{"formula": "Ni5AgSn2", "sg": "#38", "xc": "rSCAN", "D(E) averaged from about 0.2 eV below to about 0.2 eV above E_F [states/eV per atom]": 0.589}
{"formula": "CaPdAg4", "sg": "#216", "case": "(111) plane strained biaxially by -1%", "xc": "SCAN+rVV10", "D(E) averaged from about 0.2 eV below to about 0.2 eV above E_F [states/eV per atom]": 0.252, "energy difference ΔE with respect to the unstrained lattice [meV/atom]": 1.616, "average of the two in-plane principal stresses (tension taken as positive) [GPa]": -1.650}
{"formula": "Au3Cu", "sg": "I4/mmm", "case": "+2.4% biaxial strain in the (100) plane, other dimensions held", "xc": "DFT (LDA)", "D(E) averaged from about 0.2 eV below to about 0.2 eV above E_F [states/eV per atom]": 0.293, "average Fermi velocity [10⁵ m/s]": 10.92}
{"formula": "HfNi6Sn", "sg": "P-6m2", "xc": "DFT-PBEsol", "D(E) averaged from about 0.2 eV below to about 0.2 eV above E_F [states/eV per atom]": 0.457, "Voigt–Reuss–Hill shear modulus [GPa]": 71.47, "Young's modulus E in the Hill approximation [GPa]": 191.2, "elastic stiffness coefficient c11 [GPa]": 297.0, "elastic stiffness coefficient c12 [GPa]": 154.3, "elastic stiffness coefficient c13 [GPa]": 130.1}
{"formula": "ZrTaSnS6", "sg": "#156", "case": "external pressure of 2 GPa", "xc": "r2SCAN+D3(BJ)", "D(E) averaged from about 0.2 eV below to about 0.2 eV above E_F [states/eV per atom]": 0.272}
{"formula": "CoAl7", "sg": "P2/m", "xc": "SCAN", "D(E) averaged from about 0.2 eV below to about 0.2 eV above E_F [states/eV per atom]": 0.419}
{"formula": "TiHfCAs", "sg": "#186", "case": "lattice parameters set to TiNbCAs values", "xc": "DFT-PBEsol", "D(E) averaged from about 0.2 eV below to about 0.2 eV above E_F [states/eV per atom]": 0.605}
{"formula": "AuCu", "sg": "Pm-3m", "xc": "DFT (LDA)", "D(E) averaged from about 0.2 eV below to about 0.2 eV above E_F [states/eV per atom]": 0.290, "average Fermi velocity [10⁵ m/s]": 12.41}
{"formula": "SrCa2LaRh", "sg": "P4/mmm", "case": "on the lattice of SrCa2LaNi", "xc": "DFT-PBEsol", "D(E) averaged from about 0.2 eV below to about 0.2 eV above E_F [states/eV per atom]": 0.859, "free-carrier plasma energy averaged over all directions [eV]": 2.847, "ω_p (basal plane) [eV]": 2.804, "Drude plasma energy ħω_p along the c axis [eV]": 2.931, "direction-averaged ρλ [10⁻¹⁶ Ω m²]": 21.57, "resistivity–mean free path product in the basal plane [10⁻¹⁶ Ω m²]": 22.63}
{"formula": "Ta2V3Cu", "sg": "R-3m", "xc": "r2SCAN+rVV10", "D(E) averaged from about 0.2 eV below to about 0.2 eV above E_F [states/eV per atom]": 1.108}
{"formula": "VAu", "sg": "#51", "xc": "DFT (LDA)", "D(E) averaged from about 0.2 eV below to about 0.2 eV above E_F [states/eV per atom]": 1.056, "average Fermi velocity [10⁵ m/s]": 2.647, "Voigt–Reuss–Hill shear modulus [GPa]": 52.63, "Young's modulus E in the Hill approximation [GPa]": 146.2, "Poisson's ratio (Hill)": 0.389, "polycrystalline longitudinal sound velocity [km/s]": 4.523}
{"formula": "Ru2CuAl3", "sg": "#6", "case": "lattice parameters set to Ag2CuAl3 values", "xc": "BLYP", "D(E) averaged from about 0.2 eV below to about 0.2 eV above E_F [states/eV per atom]": 0.799}
{"formula": "SnGe9", "sg": "R3m", "xc": "rVV10", "D(E) averaged from about 0.2 eV below to about 0.2 eV above E_F [states/eV per atom]": 0.049}
{"formula": "Fe4Ir", "sg": "#87", "case": "+1% strain applied along the [110] axis", "xc": "hybrid DFT (HSE06)", "D(E) averaged from about 0.2 eV below to about 0.2 eV above E_F [states/eV per atom]": 0.348, "spin polarization P close to the Fermi level [%]": -35.58, "highest spin magnetic moment among all atomic sites [Bohr magnetons]": 3.216, "energy difference ΔE with respect to the unstrained lattice [meV/atom]": 0.591, "stress along the uniaxial loading direction (positive for tension) [GPa]": 1.477}
{"formula": "Ga3NPSb", "sg": "#156", "case": "[0001]–[11-20] shear strain: +0.75%", "xc": "DFT (r2SCAN)", "D(E) averaged from about 0.2 eV below to about 0.2 eV above E_F [states/eV per atom]": 0.145, "energy difference ΔE with respect to the unstrained lattice [meV/atom]": 0.124, "shear stress component [GPa]": 0.267}
{"formula": "Nb2ZnGa5", "sg": "#65", "xc": "HISS+SOC", "D(E) averaged from about 0.2 eV below to about 0.2 eV above E_F [states/eV per atom]": 0.218}